Simulation summary

compound  symmetry  case  method  remark  result
MnK$_2$CsSe$_4$  I$\bar{4}$2m  120° spiral spin structure  AM05  -  largest spin moment on one atom 1.837 μB; energy relative to the parallel start -4.038 meV per Mn atom
Ni$_6$PtPd  P$\bar{6}$m2  AFM, alternating (0001) planes  WC  doubtful: it includes the strain energy of another functional's geometry  energy relative to the ferromagnetic start 53.65 meV per Ni atom